Computed values

| Crystal | Space group | System | Functional | Remark | Result |
|---|---|---|---|---|---|
| cubic diamond (carbon) | - | Ge-vacancy complex (Va_C–Ge_C), charge +1, spin 1/2, about C2h symmetry, nucleus: C with 4 C at 1.53 to 1.56 Å, 1.53 Å from the atom with the most spin, mean of 2 alike | PBEsol on HSE06 geometries | - | isotropic HFCC for ¹³C -5.35 MHz; axial component b of the carbon-13 hyperfine tensor (A∥ = a + 2b) 0.82 MHz; net unpaired spin inside the atomic Voronoi polyhedron 0.003 electrons |
| α-Al2O3 | R-3c | C on Al's site next to Si on Al's site, charge +1, spin 1/2, about C3 symmetry, nucleus: C with 3 O at 1.39 Å, part of the defect and with the most spin | DD-PBE0 on HSE06 geometries | - | isotropic HFCC for ¹³C 395 MHz; axial component b of the carbon-13 hyperfine tensor (A∥ = a + 2b) 81.3 MHz; net unpaired spin inside the atomic Voronoi polyhedron 0.687 electrons |
| 4H-SiC | P63mc | C on Si's site next to Mg on Si's site, 4H polytype, charge +1, spin 3/2, on the hexagonal site of Si and the quasi-cubic site of Si, about Cs symmetry, nucleus: C with 3 Si at 1.85 to 1.86 Å and 1 Mg at 2.13 Å, 3.15 Å from the atom with the most spin, mean of 2 alike | DD-PBE0 on HSE06 geometries | - | isotropic HFCC for ¹³C 11.8 MHz; axial component b of the carbon-13 hyperfine tensor (A∥ = a + 2b) 12.7 MHz; net unpaired spin inside the atomic Voronoi polyhedron 0.408 electrons |
| m-hafnium oxide | - | La–C complex (La_Hf–C_O), charge 0, spin 1/2, on the O site with 4 Hf at a mean 2.20 Å, about C1 symmetry, nucleus: C with 1 O at 1.40 Å, 3 Hf at 2.13 to 2.49 Å and 1 La at 2.56 Å, part of the defect and with the most spin | HSE | - | isotropic HFCC for ¹³C 38.7 MHz; axial component b of the carbon-13 hyperfine tensor (A∥ = a + 2b) 55.5 MHz; net unpaired spin inside the atomic Voronoi polyhedron 0.595 electrons; Ns↑ − Ns↓ in the atom's PAW sphere 0.015 electrons; local p-channel spin population (PAW-sphere projection) 0.293 electrons |
| zincblende indium phosphide | F-43m, No. 216 | Cd–C complex (Cd_In–C_P), charge -1, spin 1/2, about C3v symmetry, nucleus: C with 3 In at 2.23 Å, part of the defect and with the most spin | r2SCAN on HSE06 geometries | in a test radical the isotropic part was over 25% off the all-electron value | isotropic HFCC for ¹³C 139 MHz; axial component b of the carbon-13 hyperfine tensor (A∥ = a + 2b) 53.0 MHz |
| wurtzite aluminum nitride | - | C–C complex (C_N–C_N), charge -1, spin 1/2, about Cs symmetry, nucleus: C with 4 Al at 1.91 to 1.96 Å, part of the defect, 2.99 Å from the atom with the most spin | HSE | - | isotropic HFCC for ¹³C 44.3 MHz; axial component b of the carbon-13 hyperfine tensor (A∥ = a + 2b) 34.1 MHz; net unpaired spin inside the atomic Voronoi polyhedron 0.360 electrons; Ns↑ − Ns↓ in the atom's PAW sphere 0.013 electrons; local p-channel spin population (PAW-sphere projection) 0.195 electrons |